Simulation summary

We ran PBE0-D3(BJ) on gaseous YCl3(OH2) and found that its shortest Y-Cl bond in the coordination sphere of the central atom is 2.446 angstrom, its longest Y–Cl distance from central atom to ligand is 2.461 angstrom, its coordination bond length Y-O, central atom to ligand is 2.341 angstrom, its IAO atomic charge at the Y centre is 1.24 e and its atoms-in-molecules (AIM) charge of the central Y atom is 2.16 e.